DFT results

r2SCAN ΔSCF predicts that As at a substitutional site in C in Fd-3m (charge +1, atom: C with 4 C at 1.52 to 1.56 Å, 2.6 Å from the defect) (remark: such values missed their lab check; one k-point can split like atoms by about 0.3 eV) has a final-state (screening) part of the C 1s shift (relative to the perfect crystal) of -0.02 eV.